DFT results

| Compound | Case | Functional | Remark | Enthalpy relative to the separated reactants at 298 K [kJ/mol] |
|---|---|---|---|---|
| complex formed between RhH(PF<sub>3</sub>)<sub>4</sub> and OH prior to the gas-phase abstraction yielding Rh(PF<sub>3</sub>)<sub>4</sub> and H<sub>2</sub>O | doublet spin state | r²SCAN-D4//ωB97X-D3(BJ) | not checked against measurements | -7.3 |